DFT results

DFT (LDA) predicts that Y,Gd-codoped polar orthorhombic (Pca2_1) HfO$_2$ with Y on 3.12% and Gd on 3.12% of the cation sites and compensating vacancies on 1.56% of the O sites (0 GPa, Hf$_{30}$YGdO$_{63}$ quasirandom supercell, single configuration, single domain, 1-axis on the long axis, 3-axis on the polarization vector as defined from cubic fluorite) (remark: not checked against measurements) has an elastic constant C44 of 90 GPa, an elastic constant C55 of 89 GPa and an elastic constant C66 of 127 GPa.